Computed values

Calculations on a neutral S atom on As's site in clean GaAs(001)-β2(2×4) (surface cell area 2.55 nm²) with r2SCAN+rVV10 (remark: includes a rearrangement of the surface; the reference has a trapped carrier, so it depends on that one's depth) yield a mean length of the S atom's bonds to the host (in the third atomic layer (a threefold site next to one anion)) of 2.25 Å.